According to r²SCAN, a vanadium dopant on a Si site in Ni3Si [Pm-3m] has a Bader charge of V of 1.16 e, a magnetic moment of V of 0 μB, a relaxation volume of 1.7 Å³ and a shortest V-Ni distance of 2.45 Å.